Task: estimate the HSE06 hybrid DFT result for B on Si's site next to Sn on Si's site in alpha-quartz SiO2 in P3221.
Answer: pairing energy for B$_{\mathrm{Si}}$[0] + Sn$_{\mathrm{Si}}$[0] ⇌ (B$_{\mathrm{Si}}$-Sn$_{\mathrm{Si}}$)[0] (energy released on pairing) 0.37 eV